Calculations on C20H10F10 (space group P-1, No. 2) with r2SCAN+rVV10 yield an effective mass of electrons of 5.60 m_e.
With r2SCAN+rVV10, we obtain for SrCdAsI (space group R-3m, No. 166) an effective mass of electrons of 0.17 m_e.
Calculations on CrO(PO4) (space group Cc, No. 9) with r2SCAN+U yield an effective mass of electrons of 49.00 m_e.
Calculations on Ba3P14 (space group P21/c) with r²SCAN yield an effective mass of electrons of 0.93 m_e.
With r2SCAN+rVV10, we obtain for Fr2Na3Cl5 (space group Immm) an effective mass of electrons of 0.51 m_e.
With r2SCAN+rVV10, we obtain for TlAgCa2Br6 (space group R3) an effective mass of electrons of 0.86 m_e.
With r²SCAN, we obtain for BiMgO2F (space group P4mm, No. 99) an effective mass of electrons of 0.39 m_e.
Calculations on SrSbS2F (space group P-1, No. 2) with r2SCAN+rVV10 yield an effective mass of electrons of 0.41 m_e.
Calculations on KSrBiCl6 (space group P-31c, No. 163) with r2SCAN+rVV10 yield an effective mass of electrons of 4.50 m_e.
Calculations on Na2MnGeSe4 (space group I-4, No. 82) with r2SCAN+rVV10 yield an effective mass of electrons of 1.50 m_e.
Calculations on YCuOTe (space group P4/nmm, No. 129) with r²SCAN yield an effective mass of electrons of 1.10 m_e.
Calculations on Zr2SeS3 (space group Pmn21, No. 31) with r2SCAN+rVV10 yield an effective mass of electrons of 0.91 m_e.